{"formula": "Ge3Si", "sg": "#12", "case": "+1% uniaxial strain along [001]", "xc": "Tersoff (force field)", "elastic strain energy [meV/atom]": 0.964, "σ_uniaxial (tensile > 0) [GPa]": 1.410}